Calculated properties

| Compound | Symmetry | Case | Method | Remark | Result |
|---|---|---|---|---|---|
| TiSi (titanium monosilicide) | Pnma | gallium interstitial migration, a > c > b | DFT-r2SCAN | not checked against measurements | migration barrier (along [010]) 1.98 eV; migration barrier (in all three dimensions) 2.19 eV; solution energy at the highest saddle (against bulk Ga) 6.15 eV; energy of the true interstitial above the lowest form, where it takes a host atom's site 0.24 eV; migration barrier as a true interstitial, never resting on a host atom's site 1.73 eV |
| Mo2C (dimolybdenum carbide) | Pbcn | scandium diffusion via vacancies, Mo-site substitution plus Mo vacancy, a < c < b cell convention | DFT-r2SCAN | not checked against measurements; activation energies built on it missed their lab check | migration barrier (along [100]) 2.70 eV; upper bound on the migration barrier (within the (010) plane) 2.72 eV; upper bound on the migration barrier (in all three dimensions) 2.78 eV; top of the highest hop in which the guest moves (above the lowest guest-vacancy pair) 2.41 eV |
| diffusion of the pair of substitutional P and a vacancy on Co sites in bulk fluorite CoSi2 | - | - | DFT-r2SCAN | not checked against measurements; a path might leave an antisite behind | migration barrier 2.28 eV |
| diffusion of the pair of substitutional S and a vacancy on Ni sites in bulk NiAl | - | - | r2SCAN+rVV10 | the same calculation in r2SCAN missed its lab check | migration barrier 2.93 eV |
| Ti2N (dititanium nitride) | P4_2/mnm | gallium interstitial migration | RPBE on r2SCAN geometries | not checked against measurements | migration barrier (along [001]) 0.09 eV; migration barrier (in all three dimensions) 2.16 eV; solution energy at the highest saddle (against bulk Ga) 3.96 eV |
| TaB2 (tantalum diboride) | P6/mmm | chromium interstitial migration | PBEsol on r2SCAN geometries | not checked against measurements | migration barrier (within the (001) plane) 2.14 eV; migration barrier (in all three dimensions) 2.94 eV; solution energy at the highest saddle (against bulk Cr) 8.85 eV; energy of the true interstitial above the lowest form, where it takes a host atom's site 1.76 eV; migration barrier as a true interstitial, never resting on a host atom's site 0.37 eV |
| diffusion of O_i along the (111) twin interface in NiSi (MnP type) | - | - | RPBE | not checked against measurements | migration barrier (along [1-10]) 1.85 eV; migration barrier (in the plane, perpendicular to [1-10]) 1.85 eV |
| diffusion of the interstitial Cu along the Σ7 (321)[-111] symmetric tilt grain boundary in rock-salt TiN | - | - | DFT-r2SCAN | not checked against measurements; a path might leave an antisite behind; may depend on the cell's width | migration barrier (along [1-45]) 4.16 eV; migration barrier in the easiest direction minus the bulk's 1.21 eV; migration barrier in the easiest direction minus the bulk's, plus the segregation energy -4.54 eV |
| RuAl | Pm-3m | La migration by the vacancy mechanism, starting from La on Ru's site and a vacancy of Ru, whose lowest pair has La moved to Al's site | PBEsol on r2SCAN geometries | not checked against measurements; an upper bound; activation energies built on it missed their lab check | migration barrier (in all three dimensions) 2.97 eV; top of the highest hop in which the guest moves (above the lowest guest-vacancy pair) 1.83 eV |
| bixbyite indium oxide | Ia-3 | vanadium interstitial migration, path: the lowest for long-range travel, charge +3 | DFT-PBEsol | a doubtful electronic state; not checked against measurements | migration barrier 1.48 eV; migration volume (positive if pressure raises the barrier) 2.9 Å³ |
| Al3 Ni2 | P-3m1 | iridium diffusion via vacancies, on the Ni sublattice, in a pair with one Ni vacancy | RPBE on r2SCAN geometries | not checked against measurements; activation energies built on it missed their lab check | migration barrier (within the (001) plane) 2.94 eV; upper bound on the migration barrier (in all three dimensions) 2.97 eV; top of the highest hop in which the guest moves (above the lowest guest-vacancy pair) 2.97 eV |
| diffusion of the pair of substitutional Cl and a vacancy on Si sites along the coherent interface of C54 TiSi2(001) with O-terminated α-quartz SiO2(0001) | - | surface cells 1:1, twist θ = 0.1°, ε(SiO2) = -2.9% and -3.4%, a < b < c | DFT-r2SCAN | this method missed its lab check; an idealized interface | migration barrier (along [110]) 2.80 eV; migration barrier (in the plane, perpendicular to [110]) 2.80 eV; migration barrier in the easiest direction minus the bulk's 1.65 eV; migration barrier in the easiest direction minus the bulk's, plus the segregation energy -2.11 eV |